amorphous indium gallium zinc oxide with an atomic ratio of In:Ga:Zn = 2:3:1, O atom (bonded to 1 In and 3 Ga; 3.88 Å from the defect) at an O vacancy (charge 0; the missing O was bonded to 1 In and 2 Ga; nearest metals Ga at 1.6 Å, In at 1.7 Å, Ga at 2.2 Å, Zn at 2.9 Å and In at 3.1 Å) / DFT (r2SCAN) (remark: such values missed their lab check; a learned potential made the glass) / ¹⁷O quadrupole coupling C_Q (eQV_zz/h) -1.79 MHz / quadrupolar asymmetry parameter η$_Q$ 0.59
amorphous indium gallium zinc oxide with an atomic ratio of In:Ga:Zn = 5:1:3, O atom (bonded to 1 In, 1 Ga and 1 Zn at 1.82 to 2.17 Å) (the higher in coupling of 2 such), defect-free, quenched sample 6 / DFT (r2SCAN) (remark: such values missed their lab check; a learned potential made the glass) / ¹⁷O quadrupole coupling C_Q (eQV_zz/h) 5.78 MHz / quadrupolar asymmetry parameter η$_Q$ 0.10
a-In-Zn-O (cation ratio In:Zn = 1:5), O atom (bonded to 1 In and 3 Zn; 3.10 Å from the defect) at an O vacancy (charge +2; the missing O was bonded to 4 Zn; nearest metals Zn at 1.9 Å, Zn at 1.9 Å, Zn at 2.1 Å, Zn at 2.3 Å and Zn at 3.4 Å) / DFT (r2SCAN) (remark: such values missed their lab check; a learned potential made the glass; includes a lasting rearrangement of the glass; the sign means little, as η is near 1) / ¹⁷O quadrupole coupling C_Q (eQV_zz/h) 0.57 MHz / quadrupolar asymmetry parameter η$_Q$ 0.93
amorphous indium gallium zinc oxide with an atomic ratio of In:Ga:Zn = 1:2:1, O atom (bonded to 1 In, 2 Ga and 1 Zn; 3.29 Å from the defect) at an O vacancy (charge +2; the missing O was bonded to 2 In, 1 Ga and 1 Zn; nearest metals In at 2.3 Å, In at 2.5 Å, Ga at 2.5 Å, Zn at 2.5 Å and In at 3.3 Å) / LAK on r2SCAN geometries (remark: such values missed their lab check; a learned potential made the glass) / ¹⁷O quadrupole coupling C_Q (eQV_zz/h) -2.45 MHz